Simulation summary

Q: What does MS1 give for a Ta-on-W substitution (Ta(W)) (site 2 of 2) in W2TiMoSe8 (#8) (1 in 4)?
A: The average DOS within approximately ±0.4 eV of the Fermi level is 0.434 states/eV per atom.

Q: What does PBEsol give for CaLa2Pd2 (#127)?
A: The average DOS within approximately ±0.4 eV of the Fermi level is 0.876 states/eV per atom.

Q: What does r2SCAN give for a Zr-on-Sr substitution (Zr(Sr)) in perovskite strontium ferrate(IV) (12.5% Zr)?
A: The average DOS within approximately ±0.4 eV of the Fermi level is 0.212 states/eV per atom, the total magnetization of the cell is 33.47 μB and the maximum atom-resolved spin moment is 3.501 μB.

Task: estimate the r2SCAN result for Mn substituting for Co (next to 2 Co, 4 Cr and 6 Hf) in HfCrCo (Amm2) (1 in 12).
Answer: average DOS within approximately ±0.4 eV of the Fermi level 1.004 states/eV per atom

Task: estimate the HSE12 result for a neutral vacant Ge site (Va(Ge)) (site 3 of 3) in IrGe2 (#12) (36-atom cell).
Answer: average DOS within approximately ±0.4 eV of the Fermi level 0.286 states/eV per atom

Q: What does PBEsol give for a neutral In-on-Ca antisite defect (In(Ca)) in CaIn2Bi (#123) (32-atom cell)?
A: The average DOS within approximately ±0.4 eV of the Fermi level is 0.458 states/eV per atom.

Q: What does PBEsol give for Hf9Zr13Ta2N24 (#157) (close pair)?
A: The average DOS within approximately ±0.4 eV of the Fermi level is 0.267 states/eV per atom.

Q: What does r2SCAN+SOC give for a Ca-on-La substitution (Ca(La)) (9-fold site) in La2Pt2Ge3 (#11) (1 in 8)?
A: The average DOS within approximately ±0.4 eV of the Fermi level is 0.382 states/eV per atom.

Q: What does PBEsol give for a neutral vacant Sr site (Va(Sr)) (4-fold site) in Sr5Ag2In (#69) (32-atom cell)?
A: The average DOS within approximately ±0.4 eV of the Fermi level is 0.758 states/eV per atom.

Task: estimate the GAM result for a Zr-on-Ti substitution (Zr(Ti)) in Ba2TiFeO6 (#225) (1 in 4).
Answer: average DOS within approximately ±0.4 eV of the Fermi level 0.242 states/eV per atom, spin polarization around the Fermi energy 48.15 %, total magnetization of the cell 16 μB and maximum atom-resolved spin moment 3.683 μB

Task: estimate the vdW-DF3-opt1 result for ZrPdTe4 (#164).
Answer: average DOS within approximately ±0.4 eV of the Fermi level 0.456 states/eV per atom

Q: What does N12 give for a neutral vacant Zn site (Va(Zn)) in NiAu2Zn (#123) (32-atom cell) (remark: doubtful)?
A: The average DOS within approximately ±0.4 eV of the Fermi level is 0.473 states/eV per atom.

Q: What does PBEsol give for a neutral vacant Ti site (Va(Ti)) in ZrTiMo2Si4 (#25) (32-atom cell)?
A: The average DOS within approximately ±0.4 eV of the Fermi level is 0.711 states/eV per atom.

Q: What does OFR2 give for Sc3ZnO (#176)?
A: The average DOS within approximately ±0.4 eV of the Fermi level is 0.808 states/eV per atom.

Task: estimate the optB88-vdW result for a neutral vacant Fe site (Va(Fe)) in barium iron niobate (#123) (40-atom cell) (remark: not the ground state).
Answer: average DOS within approximately ±0.4 eV of the Fermi level 0.123 states/eV per atom, spin polarization around the Fermi energy -24.71 %, total magnetization of the cell 10.1 μB and maximum atom-resolved spin moment 2.847 μB

Task: estimate the HSE06 result for Cu3Au-type Pt3In.
Answer: average DOS within approximately ±0.4 eV of the Fermi level 0.576 states/eV per atom

Q: What does PBEsol give for a neutral interstitial Kr atom (Kr(i)) in Mg3Si2 (#127) (40-atom cell)?
A: The average DOS within approximately ±0.4 eV of the Fermi level is 0.294 states/eV per atom.

Q: What does r2SCAN give for a substitutional In dopant (In(Co)) in face-centered cubic cobalt (1 in 27)?
A: The average DOS within approximately ±0.4 eV of the Fermi level is 0.712 states/eV per atom, the spin polarization around the Fermi energy is -67.95 %, the total magnetization of the cell is 47.37 μB and the maximum atom-resolved spin moment is 1.948 μB.

Task: estimate the TM result for TaTiMoAl8Ni (#156).
Answer: average DOS within approximately ±0.4 eV of the Fermi level 0.422 states/eV per atom

Q: What does LDA give for a neutral Mg-on-Sc antisite defect (Mg(Sc)) in SrMg2ScAu4 (#166) (32-atom cell)?
A: The average DOS within approximately ±0.4 eV of the Fermi level is 0.492 states/eV per atom.

Task: estimate the LDA result for Te substituting for Se in FeRhSe2 (P-4m2) (25% Te).
Answer: average DOS within approximately ±0.4 eV of the Fermi level 0.702 states/eV per atom

Q: What does BEEF-vdW give for Ir substituting for Co in MnCo2Al (Fm-3m) (1 in 16)?
A: The average DOS within approximately ±0.4 eV of the Fermi level is 0.747 states/eV per atom, the spin polarization around the Fermi energy is 50.74 %, the total magnetization of the cell is 32.38 μB and the maximum atom-resolved spin moment is 2.760 μB.

Q: What does HSE12s give for a neutral vacant Au site (Va(Au)) (site 2 of 7) in Au13Cu3 (#38) (32-atom cell)?
A: The average DOS within approximately ±0.4 eV of the Fermi level is 0.205 states/eV per atom.

Task: estimate the PBEsol result for a neutral Ca-on-Pd antisite defect (Ca(Pd)) (site 2 of 2) in CaYPd6 (#187) (24-atom cell).
Answer: average DOS within approximately ±0.4 eV of the Fermi level 0.400 states/eV per atom

Task: estimate the r2SCAN result for a neutral interstitial C atom (C(i)) in MnPt8 (#139) (27-atom cell).
Answer: average DOS within approximately ±0.4 eV of the Fermi level 0.874 states/eV per atom, spin polarization around the Fermi energy 7.43 %, total magnetization of the cell 16.65 μB and maximum atom-resolved spin moment 4.098 μB

Q: What does HSE06 give for La6AuGa (C2/m)?
A: The average DOS within approximately ±0.4 eV of the Fermi level is 0.776 states/eV per atom.

Q: What does rMS-RPBEl give for W3Si4 (#139)?
A: The average DOS within approximately ±0.4 eV of the Fermi level is 0.199 states/eV per atom.

Task: estimate the r2SCAN+rVV10 result for a Nb-on-Ta substitution (Nb(Ta)) in TaSnPtS6 (#1) (1 in 4) (remark: doubtful: the cells may differ in a second way, such as a distortion that only some of them made, so their differences needn't come from the stated change).
Answer: average DOS within approximately ±0.4 eV of the Fermi level 0.230 states/eV per atom

Task: estimate the r2SCAN result for Hf2TaPt9 (#123).
Answer: average DOS within approximately ±0.4 eV of the Fermi level 0.582 states/eV per atom

Q: What does HSEsol give for a neutral Ga-on-Hf antisite defect (Ga(Hf)) in Hf2Mn3Ga (#166) (24-atom cell)?
A: The average DOS within approximately ±0.4 eV of the Fermi level is 0.537 states/eV per atom.

Task: estimate the HSEsol result for a Zn-on-Si substitution (Zn(Si)) in dihafnium silicide (#140) (1 in 8).
Answer: average DOS within approximately ±0.4 eV of the Fermi level 0.418 states/eV per atom

Q: What does vdW-DF-cx give for L21 VNi2Al?
A: The average DOS within approximately ±0.4 eV of the Fermi level is 1.064 states/eV per atom.